DFT results

compound; case; theory; mean Ge-Ge anchoring bond length, pre-kick [Å]; Ge–Si bond length to the surface before the recoil [Å]; d_Ge–Cl (intragroup, before kick) [Å]; initial net Bader charge of the group [e]
H-capped Si₀.₅Ge₀.₅(100)-(2×1) surface (one H per dimer atom) in which 6.5 H per nm² have been exchanged for Cl; recoil ejection of GeCl from the surface, GeCl pushed outward along the surface normal as a whole, 2 Ge-Ge and 1 Ge-Si bonds to the substrate, Ge 2.05 Å under the highest atom, 1.22 nm² surface cell, 0 K; DFT-r2SCAN; 2.45; 2.47; 2.17; -0.11